Calculated properties

With r²SCAN+rVV10, we obtain for Li2S2O6·2H2O (#62) a C11 of 80.3 GPa, a C12 of 12.5 GPa, a C13 of 13.0 GPa, a C22 of 53.7 GPa, a C23 of 24.5 GPa and a C33 of 62.8 GPa. With r²SCAN+U, we obtain for Ba3CoRu2O9 (barium cobalt ruthenium oxide) (#63) a C44 of 44.3 GPa, a C55 of 39.5 GPa and a C66 of 59.8 GPa. With r²SCAN, we obtain for Bi2OF4 (#15) a C46 of 3.3 GPa. Calculations on Sc2BiO (P4/nmm) with r²SCAN yield a C11 of 149 GPa, a C12 of 122 GPa, a C13 of 33.2 GPa, a C33 of 180 GPa, a C44 of 26.2 GPa and a C66 of 86.5 GPa.